Simulation summary

[PBEsol on HSE06 geometries] SiO2/4H-SiC(1-100) interface, mean line of the regular O atoms inside the amorphous SiO2 in a stack (remark: one small model of the interface): standard deviation of per-atom O 1s shifts in the initial-state approximation = 0.18 eV
[PBEsol on HSE06 geometries] amorphous Al2O3 on amorphous SiO2, mean line of the regular O atoms inside the amorphous Al2O3 in a stack (remark: one small model of the interface): standard deviation of per-atom O 1s shifts in the initial-state approximation = 0.51 eV
[PBEsol on r2SCAN geometries] W(001)/Hf0.5Zr0.5O2 (orthorhombic)/W(001) + 6.0 O/nm², mean line of the regular O atoms 3 to 5.5 Å from the metal in the orthorhombic Hf0.5Zr0.5O2 in a stack (remark: one small model of the interface; the stack has a lower, rebuilt form): standard deviation of per-atom O 1s shifts in the initial-state approximation = 0.27 eV
[PBEsol on HSE06 geometries] La-doped HfO2/SiO2 dielectric stack on the (001) surface of silicon, mean line of the regular O atoms inside the amorphous HfO2 in a stack (remark: one small model of the interface): standard deviation of per-atom O 1s shifts in the initial-state approximation = 0.27 eV
[r2SCAN] In2O3 in the amorphous state, 108 O atoms, melt-quench model no. 1, without defects (remark: not checked against measurements; a learned potential made the glass): atom-to-atom spread (1σ) of the initial-state O 1s shift = 0.27 eV, minimum initial-state O 1s binding energy shift relative to the mean = -0.60 eV, most positive initial-state O 1s chemical shift from the average binding energy of these oxygen atoms = 0.79 eV
[r2SCAN] a-InGaZnO (In:Ga:Zn = 2:2:1), 98 O atoms, melt-quench model no. 2, without defects (remark: not checked against measurements; a learned potential made the glass): atom-to-atom spread (1σ) of the initial-state O 1s shift = 0.36 eV, minimum initial-state O 1s binding energy shift relative to the mean = -1.02 eV, most positive initial-state O 1s chemical shift from the average binding energy of these oxygen atoms = 0.96 eV
[r2SCAN] a-InZnO (In:Zn = 1:5), 78 O atoms, melt-quench model no. 2, without defects (remark: not checked against measurements; a learned potential made the glass): atom-to-atom spread (1σ) of the initial-state O 1s shift = 0.33 eV, minimum initial-state O 1s binding energy shift relative to the mean = -0.77 eV, most positive initial-state O 1s chemical shift from the average binding energy of these oxygen atoms = 0.79 eV
[r2SCAN] amorphous In-Ga oxide (In:Ga = 1:5), 108 O atoms, defect-free, quenched sample 2 (remark: not checked against measurements; a learned potential made the glass): atom-to-atom spread (1σ) of the initial-state O 1s shift = 0.34 eV, minimum initial-state O 1s binding energy shift relative to the mean = -0.85 eV, most positive initial-state O 1s chemical shift from the average binding energy of these oxygen atoms = 1.13 eV
[r2SCAN] low-density a-InGaZnO4 (ρ = 4.75 g/cm³), 96 O atoms, melt-quench model no. 7, without defects (remark: not checked against measurements; a learned potential made the glass): atom-to-atom spread (1σ) of the initial-state O 1s shift = 0.35 eV, minimum initial-state O 1s binding energy shift relative to the mean = -0.96 eV, most positive initial-state O 1s chemical shift from the average binding energy of these oxygen atoms = 0.76 eV